First-principles data

Compound & Space group & Case & Functional & Nearest-neighbor distance of Cl in bulk, q = +3 [Å] & q_Löwdin(Cl), bulk, defect charge +3 [e] \\
\hline
carborundum & P6$_{3}$mc, #186 & Cl on C's site at the Si core of the basal 90° Shockley partial, 4H polytype, Burgers vector 1/3⟨1-100⟩, line along ⟨11-20⟩, glide plane (0001), core structure: glide set, with the single-period reconstruction, one defect per 12.3 Å of line & DFT-r2SCAN & 2.28 & 0.12 \\